Task: estimate the r²SCAN+rVV10 result for a surface Si atom (bonded to 3 Si, and to Hf of the adsorbate; 0.2 Å below the adsorbate-free surface's top heavy atom; one of 2 alike) beside reacted HfCl4 (split into Cl2Hf (on Si) and 2 × Cl (on Si)) on bare Si(100) in the p(2×2) buckled-dimer reconstruction (surface coverage 0.85 nm⁻²) (remark: other products may be lower).
Answer: d_min(Si–Si) 2.37 Å, length of the longest silicon–silicon bond 2.43 Å and length of the Si-Hf bond to the adsorbed species 2.64 Å